Computed values

crystal & symmetry & system & functional & remark & result \\
\hline
Cu2ZnSnS4 & I-42m & Ta substituting for Sn, 1 in 4 & r2SCAN+rVV10 & doubtful: the moment doesn't fit the electron count, so bands are partly filled on this k-mesh & net magnetic moment of the simulation cell (spin only) 0.774 Bohr magnetons; maximum spin magnetic moment on a single atom 0.440 Bohr magnetons \\
elpasolite Cs2NaLaCl6 & Fm-3m & Ca substituting for Na, 1 in 4 & r2SCAN & doubtful & net magnetic moment of the simulation cell (spin only) 1 Bohr magnetons \\
Na2ThF6 & P-31m & neutral V(F), supercell of 27 atoms & LDA & - & net magnetic moment of the simulation cell (spin only) 1 Bohr magnetons; maximum spin magnetic moment on a single atom 0.241 Bohr magnetons \\
trirutile Ta$_{2}$VO$_{6}$ & - & lithium substituting for tantalum, 1 in 8 & PBEsol & not the ground state & net magnetic moment of the simulation cell (spin only) 8 Bohr magnetons; maximum spin magnetic moment on a single atom 1.573 Bohr magnetons \\